Relaxed structures from a DFT study of the aqueous cleavage of the Si-O bond of Si(CH3)2F-OSiH3 (a cluster model of a low-k organosilicate) by water (helped by H3PO4); 3 further explicit waters

They can include metastable forms and fragments. Learned potentials proposed many of the starting structures.

The reactants' complex (2 C, 1 F, 20 H, 9 O, 1 P and 2 Si atoms, singlet), relaxed in B3LYP-D4 in a continuum of water:
35
pbc="F F F"
C -0.494 -1.552 4.024
Si -0.939 -1.198 2.273
C -1.538 -2.608 1.257
F -2.137 -0.074 2.301
O 0.31 -0.449 1.477
Si 1.424 0.764 1.764
O -2.936 1.105 -0.183
O 0.331 1.215 -1.65
P -0.167 -0.146 -2.016
O 0.128 -0.604 -3.475
O 0.528 -1.265 -1.13
O -1.712 -0.308 -1.902
O 2.924 1.719 -2.402
O -1.161 3.137 -0.434
O 2.556 -0.271 -4.214
H -0.204 -0.633 4.557
H -1.35 -2.005 4.55
H 0.35 -2.259 4.066
H -1.868 -2.266 0.264
H -0.736 -3.351 1.121
H -2.386 -3.101 1.759
H 0.754 2.081 1.682
H 2.47 0.641 0.73
H 2 0.577 3.115
H -2.376 1.926 -0.177
H -2.204 0.252 -1.18
H 3.122 -1.026 -3.987
H 1.993 1.636 -2.081
H 0.507 -1.06 -0.162
H 2.979 2.602 -2.797
H -0.553 2.494 -0.873
H -0.725 3.359 0.403
H 1.107 -0.514 -3.784
H -2.82 0.719 0.704
H 2.825 0.46 -3.596

The products' complex (2 C, 1 F, 20 H, 9 O, 1 P and 2 Si atoms, singlet), relaxed in B3LYP-D4 in a continuum of water:
35
pbc="F F F"
C -0.758 -3.44 2.087
Si -0.913 -1.884 1.107
C -2.255 -1.859 -0.156
F -1.185 -0.681 2.182
O -1.434 1.852 0.117
Si -2.03 2.391 1.564
O -1.847 2.396 -2.519
O 1.151 1.689 -0.518
P 1.314 1.108 -1.892
O 2.798 1.054 -2.378
O 0.631 1.923 -3.033
O 0.703 -0.341 -1.968
O 0.507 -1.503 0.348
O 4.349 -0.124 -0.682
O 2.433 0.079 1.284
H -1.692 -3.658 2.631
H -0.544 -4.289 1.418
H 0.063 -3.363 2.819
H -3.229 -2.085 0.307
H -2.06 -2.616 -0.933
H -2.315 -0.872 -0.64
H -3.231 1.593 1.901
H -2.431 3.817 1.447
H -1.006 2.272 2.629
H -2.435 1.736 -2.918
H -1.86 2.209 -1.547
H -0.45 1.794 -0.022
H 3.44 0.575 -1.738
H -0.367 2.112 -2.881
H 0.606 -0.812 -1.077
H 1.245 -1.06 0.846
H 3.78 -0.142 0.125
H 4.5 -1.054 -0.912
H 2.538 0.368 2.203
H 1.985 0.816 0.801

An intermediate (2 C, 1 F, 20 H, 9 O, 1 P and 2 Si atoms, singlet), relaxed in B3LYP-D4 in a continuum of water:
35
pbc="F F F"
C -0.858 -2.247 2.365
Si -1.43 -1.16 0.963
C -2.076 -1.786 -0.671
F -2.974 -0.772 1.607
O -0.937 0.467 1.017
Si -1.695 1.728 1.801
O -2.25 1.85 -2.568
O 0.913 1.615 -0.48
P 1.132 1.166 -1.977
O 2.603 1.572 -2.305
O 0.322 2.134 -2.908
O 0.797 -0.274 -2.172
O 0.506 -1.522 0.168
O 4.266 0.426 -0.712
O 2.663 -0.35 1.423
H -1.613 -2.316 3.162
H -0.647 -3.263 1.995
H 0.076 -1.859 2.8
H -3.015 -2.339 -0.511
H -1.372 -2.433 -1.21
H -2.311 -0.923 -1.316
H -2.966 2.096 1.137
H -0.756 2.871 1.713
H -1.934 1.403 3.226
H -2.648 1.272 -3.239
H -2.379 1.377 -1.729
H 0.234 1.098 0.047
H 3.296 1.112 -1.704
H -0.683 2.029 -2.819
H 0.623 -1.147 -0.745
H 1.253 -1.143 0.691
H 3.735 0.118 0.063
H 4.649 -0.378 -1.096
H 3.112 -0.876 2.104
H 2.364 0.452 1.882
